- tetragonal W6TiTa (space group P4/mmm, no. 123): HSE06 (remark: doubtful) density of states within about 0.2 eV of the Fermi energy 0.521 states/eV per atom
- monoclinic Pt5Ag (space group C2/m, no. 12): HSE03 density of states within about 0.2 eV of the Fermi energy 0.901 states/eV per atom